First-principles data

With PBEsol, we obtain for tetragonal VMoCo₂Si₂ (#115) (remark: doubtful) a density of states N(E) averaged over approximately EF ± 0.2 eV of 0.967 states/eV per atom.
With PBE, we obtain for monoclinic Fe₂GaP (#4) a density of states N(E) averaged over approximately EF ± 0.2 eV of 0.773 states/eV per atom, a spin polarization P close to the Fermi level of -72.52 % and a maximum local spin moment of 1.149 Bohr magnetons.
With PBEsol, we obtain for rhombohedral TiCuAl₂ (#160) a density of states N(E) averaged over approximately EF ± 0.2 eV of 0.580 states/eV per atom, an intraband plasma frequency ωp (isotropic average) of 4.043 eV, an in-plane Drude plasma frequency of 4.646 eV, an intraband plasma energy for polarisation parallel to the c axis of 2.423 eV, a bulk resistivity × MFP, directional mean of 15.54 10⁻¹⁶ Ω m² and a bulk resistivity × MFP, basal plane of 12.46 10⁻¹⁶ Ω m².
With PBE, we obtain for trigonal Cu₂AsCl (#156) (-1% biaxial strain in the (0001) plane) a density of states N(E) averaged over approximately EF ± 0.2 eV of 0.370 states/eV per atom and an average electron speed at the Fermi level of 4.946 10⁵ m/s.
With LDA, we obtain for monoclinic PtNi₃Si₄ (#6) (+1.12% shear strain between [100] and [010]) a density of states N(E) averaged over approximately EF ± 0.2 eV of 0.272 states/eV per atom, a strain energy per atom of 0.619 meV per atom and a shear stress τ of 1.431 GPa.
With TPSS, we obtain for TiReFeIr (P4mm) (on the lattice of TiReFeCo) a density of states N(E) averaged over approximately EF ± 0.2 eV of 0.824 states/eV per atom, an average electron speed at the Fermi level of 2.769 10⁵ m/s, a spin polarization P close to the Fermi level of -21.17 % and a maximum local spin moment of 1.566 Bohr magnetons.
With PBEsol, we obtain for Au4InGe (R3) a density of states N(E) averaged over approximately EF ± 0.2 eV of 0.343 states/eV per atom.
With PBEsol, we obtain for orthorhombic TaTi₃Si₄ (#47) (at 4.5 GPa) a density of states N(E) averaged over approximately EF ± 0.2 eV of 0.546 states/eV per atom.
Calculations on hexagonal YP₂ (#191) with PBEsol yield a density of states N(E) averaged over approximately EF ± 0.2 eV of 0.395 states/eV per atom and an average electron speed at the Fermi level of 9.484 10⁵ m/s.
With PBEsol, we obtain for CoCu3Al4 (P3m1) a density of states N(E) averaged over approximately EF ± 0.2 eV of 0.541 states/eV per atom, a spin polarization P close to the Fermi level of -23.40 % and a maximum local spin moment of 0.951 Bohr magnetons.
Calculations on hexagonal ReTe₂ (#194) with LAK yield a density of states N(E) averaged over approximately EF ± 0.2 eV of 0.677 states/eV per atom.
Calculations on hexagonal ordered W₀.₅Mo₀.₅Co₃ (#187) (at 20 GPa) with r2SCAN yield a density of states N(E) averaged over approximately EF ± 0.2 eV of 0.548 states/eV per atom, a spin polarization P close to the Fermi level of -0.31 % and a maximum local spin moment of 0.510 Bohr magnetons.
Calculations on rhombohedral Hf₄C₃N (#166) (+1% biaxial strain in the (0001) plane) with AM05 yield a density of states N(E) averaged over approximately EF ± 0.2 eV of 0.146 states/eV per atom.
With r2SCAN+D4, we obtain for rhombohedral SrAg₄CTe (#160) a density of states N(E) averaged over approximately EF ± 0.2 eV of 0.235 states/eV per atom.
With LDA, we obtain for cubic Ag₃CdNiSe₄ (#215) (+1% uniaxial strain along [001]) a density of states N(E) averaged over approximately EF ± 0.2 eV of 0.801 states/eV per atom, a spin polarization P close to the Fermi level of 0.24 % and a maximum local spin moment of 0.258 Bohr magnetons.
Calculations on trigonal Mn₂PCl (#156) (no spin) with LDA yield a density of states N(E) averaged over approximately EF ± 0.2 eV of 0.956 states/eV per atom and an average electron speed at the Fermi level of 1.914 10⁵ m/s.